{"compound": "Mo", "space_group": "Im-3m", "system": "substrate-free layer, 1.1 nm thick, parallel to the (100) plane, 7 atomic layers, with 10.1 F atoms/nm² adsorbed in an ordered layer on the top face", "method": "RPBE on rescaled r2SCAN geometries", "remark": "this method missed its lab check on elements' work functions", "average work function of the top and bottom surfaces [eV]": 4.52}
{"compound": "PhEt-covered ruthenium (10-11) surface", "system": "1.59 nm² cell, PhEt: ethylbenzene", "method": "rev-vdW-DF2", "eΦ at an adsorbate coverage of 0.6 per nm² [eV]": 4.45, "mean net charge per adsorbate from Bader analysis, coverage 0.6 per nm² [e]": -0.49, "eΦ at an adsorbate coverage of 1.3 per nm² [eV]": 3.95, "mean net charge per adsorbate from Bader analysis, coverage 1.3 per nm² [e]": -0.49, "eΦ at an adsorbate coverage of 1.9 per nm² [eV]": 3.63, "mean net charge per adsorbate from Bader analysis, coverage 1.9 per nm² [e]": -0.55}